r2SCAN+rVV10 run on MeSH adsorbed on bare α-MoO3(010), coverage 0.77 per nm², intact (remark: not checked against measurements; the gap nearly closes, so it's sensitive to the cell and method) finished: electronic adsorption energy ΔE_ads, exothermic negative = -0.34 eV
RPBE//rev-vdW-DF2 run on Ir(C2H4)2(acac)* → Ir(C2H4)2* + acac* on Ir(111), acac: acetylacetonate (remark: this method puts whole depositions too far uphill) finished: reaction energy relative to isolated adsorbed species, without coadsorbate interactions = -0.75 eV
r2SCAN ΔSCF on r2SCAN+rVV10 geometries run on bare, unpassivated (100) TiN, F atom (bonded to W, and to Ti of the surface; one of 4 alike) of intact adsorbed WF6, surface concentration Γ = 0.86 nm⁻² (remark: its lab check passed, but had no case like this) finished: F 1s binding energy (referenced to the Fermi level, calibrated to one measured line) = 684.76 eV
scalar-relativistic MP2 run on single gas-phase pair of neutral Cl and Sr atoms, head-on impact, CM-frame energies, lowest electronic state obtained (remark: not checked against measurements) finished: internuclear separation at closest approach for E = 1000 eV = 0.537 Å, internuclear separation at closest approach for E = 3000 eV = 0.3623 Å